DFT results

When Ba$_2$CuPd$_6$Si in C2/m is calculated with r2SCAN, the elastic constant (C44) is 30.7 GPa, the elastic constant (C55) is 26.3 GPa, the elastic constant (C66) is 32.5 GPa, the elastic constant (C15) is -0.4 GPa, the elastic constant (C25) is -15.2 GPa and the elastic constant (C35) is -2.0 GPa. We ran r2SCAN on CuNi$_2$Zn in Cm and found that its nearest neighbours (Ni–Cu) is 2.47 Å, its nearest neighbours (Ni–Ni) is 2.47 Å and its nearest neighbours (Ni–Zn) is 2.49 Å. When Sc2MgZn16 in R3m is calculated with r2SCAN, the elastic constant (C11) is 172 GPa, the elastic constant (C12) is 54.4 GPa, the elastic constant (C13) is 53.3 GPa, the elastic constant (C33) is 175 GPa, the elastic constant (C44) is 51.6 GPa and the elastic constant (C14) is -5.1 GPa. We ran r2SCAN on CuFSeSr in P4/nmm and found that its electron mass (in the ab plane) is 0.27 m_e and its electron mass (along c) is 0.40 m_e. We ran r²SCAN+U on O$_8$SrV$_4$ in C2/m and found that its electron mass (along a) is 2.0 m_e and its electron mass (along b) is 3.5 m_e. We ran r²SCAN+rVV10 on Br$_3$IPbSn in Cmcm and found that its electron mass within layers is 0.27 m_e, its electron density of states mass is 2.1 m_e, its effective density of conduction states at 300 K is 7.6e+19 per cm³, its distance to the next conduction band is 0.95 eV, its hole mass is 2.0 m_e and its hole mass within layers is 2.1 m_e. We ran r2SCAN on Zr2MoGa in P4/mmm and found that its quadrupole coupling size (Mo) is 1.66 MHz, its highest NQR line (Mo) is 0.497 MHz, its field gradient Vzz (Ga) is 0.51 ×10²¹ V/m², its field gradient's asymmetry (Ga) is 0.00, its quadrupole coupling size (Ga) is 2.13 MHz and its highest NQR line (Ga) is 1.06 MHz. We ran r2SCAN on Co$_4$Sc$_5$Si$_{10}$ in P4/mbm and found that its mean Bader charge (Sc) is 1.56 e, its mean Bader charge (Co) is -1.16 e and its mean Bader charge (Si) is -0.32 e. We ran r²SCAN+U on Co$_3$Cu$_3$O$_{12}$Te$_2$ in I2$_1$3 and found that its magnetisation is 0.16 T. When Ag$_3$Au$_{12}$Pt in P4/mmm is calculated with r2SCAN, the interband ε2 (3 eV) is 7.5 and the interband ε2 (5 eV) is 4.7. We ran r2SCAN on Ag$_2$BaPd in Cmcm and found that its electrons per atom (filled shells, Ba 5p) is 6.0, its band centre from the Fermi level (filled shells, Ba 5p) is -13.90 eV, its electrons per atom (filled shells, Pd 4d) is 9.6, its band centre from the Fermi level (filled shells, Pd 4d) is -2.43 eV, its electrons per atom (filled shells, Ag 4d) is 9.9 and its band centre from the Fermi level (filled shells, Ag 4d) is -4.66 eV. When Na3AgN4O12 in R32, No. 155 is calculated with r2SCAN, the volume is 12.7 Å³/atom.